Calculations on a Zn atom (bonded to 4 O; 3.54 Å from the defect) at an O vacancy (charge +2; the missing O was bonded to 1 Ga and 3 Zn; nearest metals Zn at 2.1 Å, Zn at 2.1 Å, Ga at 2.1 Å, Zn at 2.3 Å and Ga at 3.1 Å) in InGaZnO4 in the amorphous phase with DFT (r2SCAN) (remark: such values missed their lab check; a learned potential made the glass; the sign means little, as η is near 1) yield a C_Q(⁶⁷Zn) of 14.4 MHz and an electric field gradient asymmetry parameter of 0.96.